Simulation summary

Compound; System; Method; Result
chromic chloride; two-dimensional (2D) nanosheet; AM05; "average in-plane Young's modulus of the sheet 34.87 N/m; highest spin moment of any atom 2.950 μB"
gallium chloride; two-dimensional (2D) nanosheet; GGA-PBEsol; average in-plane Young's modulus of the sheet 30.28 N/m
indium trichloride; two-dimensional (2D) nanosheet; BLYP+D3; average in-plane Young's modulus of the sheet 17.96 N/m